Calculations on orthorhombic Th<sub>2</sub>(CN<sub>2</sub>)N<sub>2</sub> [Cmce] with DFT (r2SCAN) yield a static relative permittivity of 24.2.
With DFT (r2SCAN), we obtain for rhombohedral Ti<sub>3</sub>InB<sub>4</sub> [R-3m] a magnetic moment per atom of 0.00 μ_B/atom.
With DFT (r2SCAN), we obtain for hexagonal ScMoN<sub>2</sub> [P6<sub>3</sub>/mmc] a formation energy per atom of -1.23 eV/atom.
Calculations on monoclinic TlOH·H<sub>2</sub>O [Pc] with hybrid DFT (HSE06) yield a computed direct gap E<sub>g</sub>^dir of 3.99 eV.
With DFT (r2SCAN), we obtain for MgIrCuBe [F-43m] a volume per atom of 12.5 A^3/atom.
Calculations on tetragonal lead tin fluoride with the Bethe-Salpeter equation (on r²SCAN's bands) yield a BSE binding energy of the lowest singlet exciton of 0.658 eV, an energy of the first bright exciton relative to the lowest singlet exciton of 0.000 meV, a total oscillator strength per unit volume of the lowest-energy bright exciton of 6.81 per nm³, a polarization-maximized oscillator strength of the lowest bright excitonic transition of 10.2 per nm³ and an E(S<sub>1</sub>) − E(T<sub>1</sub>) of 555.2 meV.
Calculations on rhombohedral Rb<sub>3</sub>Au<sub>3</sub>Sb<sub>2</sub> [R-3m] with r²SCAN+rVV10 yield a formation energy per atom of -0.51 eV/atom.
Calculations on tetragonal TiGa<sub>2</sub>Ge [I4/mmm] with DFT (r2SCAN) yield a volume per atom of 15.6 A^3/atom.
With HSE06, on the structure from r²SCAN, we obtain for BiTaOF6 [Cmme] a high-frequency dielectric constant (HSE06) of 2.82.
With r²SCAN+rVV10 with independent particles and HSE06's gap, at long wavelengths, we obtain for Rb2Hg3Sn2F12 [C2/m] a Δn(ω→0) in the IPA of 0.424 and a static refractive index in the independent-particle approximation of 1.81.
Calculations on hexagonal MgHfB<sub>4</sub> [P6/mmm] with r²SCAN, for the best-conducting or the mean polarisation (remark: above a zero of ε1 at 1.50 eV that is too damped to count) yield a lowest plasmon energy (best-conducting or mean polarization) of 20.17 eV.
With scattering in proportion to the density of states in r²SCAN with spin-orbit coupling, we obtain for rhombohedral Bi<sub>2</sub>SeCl [R-3m] (temperature: 300, doping: 20) a thermopower at 300 K for electron doping of 10²⁰ cm⁻³ in the DOS scattering model of -133 uV/K and a S (p = 10²⁰ cm⁻³, T = 300 K, τ⁻¹ ∝ DOS) of 108 uV/K.